Simulation summary

r2SCAN+rVV10 gives amorphous Ge24Se54Te22 (remark: a learned potential made the glass; its conductivities tend to be high) a minimum thermal conductivity at room temperature (Cahill-Pohl model) of 0.24 W/m-K, a κ_min (Cahill-Pohl, high-T limit) of 0.24 W/m-K, a P-wave velocity V_P of 2.12 km/s and a transverse sound velocity of 1.15 km/s.